First-principles data

Q: What does GGA-PBEsol give for the (001) surface of Mo2Ge3 (C2/m) (8.0 Å film)?
A: The electron work function is 4.68 eV.

Q: What does r²SCAN give for the (010) surface of GdSi (gadolinium monosilicide) (Pnma, #62) (5.8 Å film)?
A: The electron work function is 3.42 eV.

Task: estimate the DFT-LDA result for a selenium substitutional on tellurium (Se_Te) in a sheet of GeTe (germanium telluride) (25% Se).
Answer: computed max. energy gap near E_F 1.542 eV and computed HOMO-LUMO energy gap ΔE_HL 1.542 eV

Q: What does PET-OMat-S (machine-learned potential) give for the (100) surface of Sc4AsSe3 (I4/mmm) (5.4 Å film)?
A: The surface formation energy is 0.38 J m⁻².

Q: What does GGA-PBEsol give for the (001) surface of K2TeSe3 (P21/c) (18.8 Å film)?
A: The conduction band minimum below the vacuum level is 3.55 eV.

Task: estimate the vdW-DF2 result for the (010) surface of CoCuInBi (Pmc21) (11.0 Å film).
Answer: average DOS within approximately ±0.2 eV of the Fermi level 0.760 states/eV per atom

Task: estimate the rVV10 result for a niobium substitutional on antimony (Nb_Sb) (6-fold site) in YSb4Te7 (P-3m1, #164) (1 in 12) (remark: doubtful).
Answer: ΔE_sub 0.62 eV

Q: What does HSE give for the (11-20) surface of MgCdHg3S5 (R3m, #160) (8.3 Å film)?
A: The surface formation energy is 0.30 J m⁻².

Task: estimate the HSEsol result for the (001) surface of NiTa2O6 (P42/mnm) (4.5 Å film).
Answer: conduction band minimum below the vacuum level 6.52 eV

Task: estimate the BEEF-vdW result for the (100) surface of CaY2O2 (I4/mmm, #139) (9.7 Å film) (remark: doubtful: it includes the strain energy of another functional's geometry).
Answer: surface formation energy 0.74 J m⁻²

Task: estimate the WC result for Sb substituting for Se in Ag2HgSiS2Se2 (C2) (1 in 8) (remark: doubtful: it includes the strain energy of another functional's geometry).
Answer: ΔE_sub 1.29 eV

Task: estimate the GGA-PBEsol result for a neutral manganese-on-cobalt antisite defect (Mn_Co) in TiMnCoSn (F-43m, #216) (32-atom cell) (remark: doubtful: the moment doesn't fit the electron count, so bands are partly filled on this k-mesh).
Answer: average DOS within approximately ±0.4 eV of the Fermi level 0.704 states/eV per atom, spin polarisation of the electronic states near the Fermi level -16.44 %, cell spin magnetic moment 1.585 μ_B and largest single-site spin moment (m_max) 1.109 μ_B

Q: What does r²SCAN give for a tin substitutional on bismuth (Sn_Bi) in KBiO2 (C2/c, #15) (1 in 8)?
A: The length of lattice vector a is 7.863 Å, the b-axis lattice constant is 7.974 Å, the unit-cell edge length c is 5.941 Å, the mean dopant–neighbour distance over the 4 closest atoms is 2.101 Å and the lattice volume change on a per-atom basis is -0.190 %.

Q: What does HSE give for the (010) surface of MgY3Pd2CuAl2 (Amm2, #38) (18.5 Å film)?
A: The electron work function is 2.85 eV.

Q: What does r2SCAN+SOC give for YRuAl11 (P-1, #2)?
A: The average DOS within approximately ±0.4 eV of the Fermi level is 0.386 states/eV per atom.

Q: What does r²SCAN give for a neutral sulfur-on-carbon antisite defect (S_C) in V2CS2 (P-3m1, #164) (35-atom cell, from the pure elements) (remark: doubtful: it includes the strain energy of another functional's geometry)?
A: The formation energy E_f is 0.88 eV.

Q: What does PBEsol+DMFT give for Al substituting for Ni (site 1 of 4) in Fe2PtNi2 (P4mm) (12.5% Al)?
A: The maximum long-time d-shell magnetic moment in the paramagnetic phase is 2.331 μ_B and the largest unscreened (instantaneous) d-shell local moment is 2.638 μ_B.

Q: What does SevenNet-l3i5 (machine-learned potential) give for a neutral zinc vacancy (V_Zn) in CsKZnSn (Ama2, #40) (32-atom cell, from the pure elements)?
A: The formation energy E_f is 0.44 eV.

Task: estimate the PET-OMat-S (machine-learned potential) result for Sc4GaC2Bi (P-6m2).
Answer: B_0 87 GPa

Q: What does r²SCAN give for the (100) surface of Nb8Co (I4/mmm, #139) (4.8 Å film) (remark: doubtful)?
A: The electron work function is 3.68 eV.

Q: What does DFT-LDA give for Ba3Ti4O9 (R-3m, #166)?
A: The average DOS within approximately ±0.4 eV of the Fermi level is 0.526 states/eV per atom and the largest single-site spin moment (m_max) is 0.001 μ_B.

Task: estimate the HSE result for a neutral tin vacancy (V_Sn) (site 2 of 2) in Y8Sn5Bi (I-4, #82) (28-atom cell).
Answer: average DOS within approximately ±0.4 eV of the Fermi level 0.695 states/eV per atom

Q: What does r²SCAN give for an indium substitutional on zinc (In_Zn) (site 1 of 3) in YbZn11 (I4_1/amd, #141) (1 in 22) (remark: doubtful)?
A: The average DOS within approximately ±0.4 eV of the Fermi level is 0.811 states/eV per atom.

Q: What does PET-OMat-S (machine-learned potential) give for Zr3TiCu2Au6 (I4mm, #107)?
A: The polycrystalline shear wave velocity is 1.769 km/s and the elastic Debye temperature θ_D is 227.3 K.

Q: What does GGA-PBEsol give for a zinc substitutional on tin (Zn_Sn) in CaPd2Sn (P6_3/mmc, #194) (1 in 8)?
A: The ΔE_sub is 0.66 eV.

Q: What does PBEsol+DMFT give for NbSn3S8 (P2/m, #10)?
A: The maximum long-time d-shell magnetic moment in the paramagnetic phase is 0.234 μ_B, the largest unscreened (instantaneous) d-shell local moment is 1.659 μ_B and the mass enhancement m*/m is 1.164.

Task: estimate the r²SCAN result for the (100) surface of InNiO3 (Pnma) (10.6 Å film) (remark: doubtful: two programs disagree under PBEsol).
Answer: largest single-site spin moment (m_max) 0.996 μ_B

Q: What does HSE give for the (100) surface of Ruddlesden-Popper Ba2SnO4 (I4/mmm) (6.2 Å film)?
A: The average nearest-neighbor distance is 2.215 Å, the geometric slab thickness excluding atomic radii is 4.157 Å and the min. internuclear distance is 2.032 Å.

Task: estimate the HSE result for ordered Cs0.25Rb0.75F2 (Immm, #71).
Answer: mixing energy relative to CsF2 and RbF2 in the I4/mmm structure 4.985 meV per atom

Q: What does SG4 give for YRh5SnP2 (P4/mmm, #123)?
A: The average DOS within approximately ±0.4 eV of the Fermi level is 0.421 states/eV per atom.

Q: What does r²SCAN give for ordered Rb2Al2.5In0.5 (Imm2, #44) (remark: doubtful: the cell and its end members may not have kept one structure)?
A: The mixing energy relative to Rb2In3 and Rb2Al3 in the I4/mmm structure is 15.18 meV per atom.

Q: What does GGA-PBEsol give for the (11-20) surface of AgCl (R3m) (4.2 Å film)?
A: The surface formation energy is 0.11 J m⁻².